Q: What does r2SCAN+SOC give for monoclinic OsSc4Cl4 (space group C2/c) (remark: The undoped crystal's own electrons and holes change the coefficient by 10 μV/K or more up to 10¹⁸ per cm³ at 600 K and up to 10²⁰ at 900 K, and the second set's often at heavier doping and lower temperature too. Those values hang on the gap, and on giving electrons and holes the same relaxation time. r2SCAN usually makes a gap too narrow. HSE06 gives these bands a gap of 1.30 eV)?
A: The S (undoped, τ ∝ 1/DOS, 600 K) is 493 uV/K and the S (undoped, τ ∝ 1/DOS, 900 K) is 398 uV/K.

Task: estimate the r2SCAN and HSE06 result for herbertsmithite (Cu3ZnO6H6Cl2).
Answer: max. polar LO freq. 3541 cm-1

Task: estimate the r2SCAN+SOC result for cubic AlRuCoTi (space group F-43m) (remark: The undoped crystal's own electrons and holes change the coefficient by 10 μV/K or more up to 10¹⁹ per cm³ at 300 K, up to 10²⁰ at 600 K and up to 10²⁰ at 900 K, and the second set's often at heavier doping and lower temperature too. Those values hang on the gap, and on giving electrons and holes the same relaxation time. HSE06 gives these bands a gap of 0.80 eV).
Answer: S (undoped, τ ∝ 1/DOS, 300 K) 226 uV/K, S (undoped, τ ∝ 1/DOS, 600 K) 147 uV/K and S (undoped, τ ∝ 1/DOS, 900 K) 117 uV/K

Q: What does r²SCAN give for cubic AlGaCr6 (space group Pm-3) (remark: without LO-TO splitting)?
A: The maximum zone-center phonon frequency (no LO-TO splitting) is 343 cm-1.

Q: What does r²SCAN give for orthorhombic InSbS4 (space group Imma) (evaluated at temperature T = 600 K)?
A: The cutoff frequency for 50% of the phonon heat transport is 37 cm-1 and the cutoff frequency for 90% of the phonon heat transport is 78 cm-1.

Q: What does r2SCAN+U+rVV10 give for CdI2-type VI2 (space group P-3m1)?
A: The total magnetic moment per atom is 0.0 μ_B/atom.

Q: What does r²SCAN give for RbLu(SO4)2 (space group P2/c) (remark: without LO-TO splitting)?
A: The maximum zone-center phonon frequency (no LO-TO splitting) is 1287 cm-1.

Task: estimate the r2SCAN+SOC result for conduction electrons in orthorhombic Ti2PtBa4O10 (space group Cmce).
Answer: maximum power factor per unit relaxation time (PF/τ) at 300 K 12 ×10¹⁰ W/(m K² s), maximum power factor per unit relaxation time (PF/τ) at 600 K 21 ×10¹⁰ W/(m K² s) and maximum power factor per unit relaxation time (PF/τ) at 900 K 26 ×10¹⁰ W/(m K² s)

Q: What does HSE give for perovskite CaCsH3?
A: The electronic part of the relative permittivity (εel) is 3.20, the index of refraction is 1.79, the refractive index anisotropy (Δn) is 0.000, the normal-incidence reflectance below the band gap is 0.080 and the electronic part of the polarisability (αel) is 9.84 Å³ per formula unit.

Q: What does r2SCAN and r2SCAN+rVV10 give for trigonal InGeTe3 (space group P-31m)?
A: The static dielectric constant is 18.

Task: estimate the r²SCAN result for monoclinic Tm2OS2 (space group P2_1/c) (evaluated at temperature T = 600 K).
Answer: median phonon mean free path for heat conduction 20 nm, median speed of heat-carrying phonons 2.2 km s⁻¹ and median τ of heat-carrying phonons 7.9 ps

Q: What does r2SCAN+rVV10 give for monoclinic Cu2Ba3Rb2Sb2S10 (space group C2/m)?
A: The highest lattice vibrational frequency is 419 cm-1, the centroid of the phonon DOS is 157 cm-1, the Debye temperature from the mean phonon frequency is 302 K, the largest frequency gap in the phonon band structure is 53 cm-1, the zero-point energy is 29.2 meV atom⁻¹ and the specific heat at constant volume at 298 K is 0.349 J g⁻¹ K⁻¹.

Task: estimate the r2SCAN+SOC result for conduction electrons in orthorhombic Sc2TeS2 (space group Immm) (remark: The undoped crystal's own electrons and holes change the coefficient by 10 μV/K or more up to 10¹⁸ per cm³ at 900 K, and the second set's often at heavier doping and lower temperature too. Those values hang on the gap, and on giving electrons and holes the same relaxation time. r2SCAN usually makes a gap too narrow. HSE06 gives these bands a gap of 1.43 eV).
Answer: Seebeck coefficient (1e+18 cm⁻³ doping, 900 K) -598 uV/K, Seebeck coefficient (1e+19 cm⁻³ doping, 900 K) -484 uV/K, Seebeck coefficient (1e+20 cm⁻³ doping, 900 K) -293 uV/K and Seebeck coefficient (1e+21 cm⁻³ doping, 900 K) -135 uV/K

Task: estimate the r²SCAN result for rhombohedral Al2Bi2SrO7 (space group R32).
Answer: NLO coefficient d_powder 2.95 pm/V, largest second-harmonic generation d coefficient for all-parallel polarisations 4.27 pm/V and Miller's delta 0.205 pm/V

Q: What does r2SCAN+U give for monoclinic Ti4Fe2Ba2O13 (space group C2/m)?
A: The centroid of the Ba-projected phonon DOS is 95 cm-1, the centroid of the Fe-projected phonon DOS is 251 cm-1, the centroid of the Ti-projected phonon DOS is 320 cm-1 and the centroid of the O-projected phonon DOS is 417 cm-1.

Q: What does r2SCAN+rVV10 give for monoclinic ScSbS3 (space group P2_1/m)?
A: The vibrational Helmholtz energy A_vib at 50 K is 36 meV atom⁻¹, the vibrational Helmholtz energy A_vib at 100 K is 33 meV atom⁻¹, the vibrational Helmholtz energy A_vib at 200 K is 17 meV atom⁻¹, the vibrational Helmholtz energy A_vib at 298 K is -10 meV atom⁻¹, the vibrational Helmholtz energy A_vib at 600 K is -133 meV atom⁻¹ and the vibrational Helmholtz energy A_vib at 1000 K is -355 meV atom⁻¹.